Computed values

Calculations on CdZn$_4$S$_2$Se$_3$ (space group #44) (under biaxial strain of -2% in the (100) plane) with HSE yield a computed electronic band gap of 2.34 eV. Calculations on Pb2SnSTe2 (space group I4/mmm) with r²SCAN yield a computed electronic band gap of 0.42 eV. With PBEsol+DMFT, we obtain for Fe$_5$Pt$_3$ (space group #119) a computed electronic band gap of 0.00 eV. Calculations on Ni$_9$BiSb$_2$O$_3$ (space group #164) ([0001], [1$\bar{1}$00] shear strain component = +3.6%) with BEEF-vdW yield a computed electronic band gap of 0.00 eV. Calculations on HfZr6In (space group Amm2) (+1.6% uniaxial strain along [001], other dimensions held) with GGA-PBEsol yield a computed electronic band gap of 0.00 eV. Calculations on vanadium monoboride (space group #62) (cell parameters taken from MnB) with GGA-PBEsol yield a computed electronic band gap of 0.00 eV. Measurements on unstrained VB (Cmcm) find a band gap of 0 eV (metallic, no gap). With GGA-PBEsol, we obtain for Ti$_7$Ni (space group #229) a computed electronic band gap of 0.00 eV. With r²SCAN, we obtain for Sn$_3$Ge$_2$SiN$_8$ (space group #160) (ε_[1$\bar{1}$00] = +1%, uniaxial) a computed electronic band gap of 1.02 eV. With rev-vdW-DF2, we obtain for HfZr$_3$STe$_7$ (space group #156) (under biaxial strain of +1.6% in the (0001) plane) a computed electronic band gap of 0.00 eV. With HSE06+D3(BJ), we obtain for HCl$_3$ (space group #11) a computed electronic band gap of 3.60 eV. With PBEsol+DMFT, we obtain for CoAg$_2$AuIn$_2$ (space group #156) a computed electronic band gap of 0.00 eV. Calculations on Cu$_3$AsS$_2$Se$_2$ (space group #42) (under biaxial strain of +2.4% in the (100) plane) with HSEsol yield a computed electronic band gap of 0.00 eV. With optB86b-vdW, we obtain for SrScAg$_2$Ga$_2$ (space group #164) (ε_[0001] = +2.25%, uniaxial) a computed electronic band gap of 0.00 eV. With HSE, we obtain for Li$_4$ZrS$_4$ (space group #121) a computed electronic band gap of 3.85 eV. Calculations on Mg$_2$SiGeO$_6$ (space group #1) (+1.5% [001] uniaxial strain, lateral dimensions fixed) with GLLB-SC yield a computed electronic band gap of 2.81 eV. Calculations on SrCaPtCuAl$_4$ (space group #1) with HSE yield a computed electronic band gap of 0.00 eV. Calculations on Pd2Cu7Sn3 (space group Imm2) (on the lattice of Ni2Cu7Sn3) with HISS yield a computed electronic band gap of 0.00 eV. Calculations on Ag$_3$Zn (space group #221) with HSE yield a computed electronic band gap of 0.00 eV. Calculations on C$_6$H$_8$Cl$_2$N$_2$Pd (space group #13) with HSE yield a computed electronic band gap of 2.85 eV. Calculations on LiVPO5 (space group Pnma) with LDA yield a computed electronic band gap of 0.00 eV. With GGA-PBEsol, we obtain for AlMoN$_2$ (space group #164) (cell parameters taken from CrMoN$_2$) a computed electronic band gap of 0.00 eV. Calculations on Cs$_3$K$_2$AuSb$_2$ (space group #166) (cell parameters taken from Cs$_3$K$_2$AuAs$_2$) with HSE yield a computed electronic band gap of 1.90 eV. With HSE, we obtain for rhenium (space group #194) a computed electronic band gap of 0.00 eV. In experiments on Re (phase not stated), the band gap is 0 eV (a metal, no gap). With r²SCAN, we obtain for gamma-Au$_9$In$_4$ (under biaxial strain of +3% in the (001) plane) a computed electronic band gap of 0.00 eV.